Calculated properties

hydroxylated m-HfO2(-111) with terminal and bridging OH coverages of 2.3 and 2.3 nm⁻², surface Hf atom (bonded to 6 O, and to O of the adsorbate; 1.5 Å below the adsorbate-free surface's top heavy atom) beside the adsorbed product of the step O-AlMe(OiPr)* + H2O → O-Al(OH)(OiPr)* + CH4 (earlier: AlMe2(OiPr) monomer binds at O-H and loses Me as CH4), θ = 0.76 nm⁻²
functional: PBEsol ΔSCF on r2SCAN+rVV10 geometries
remark: its lab check passed, but had no case like this; its calibration, in a metal, may not carry over; the product may have lower forms; less sure for a transition metal in a compound
Hf 4f7/2 binding energy (referenced to the vacuum level of the adsorbate-free surface, calibrated to one measured line): 21.19 eV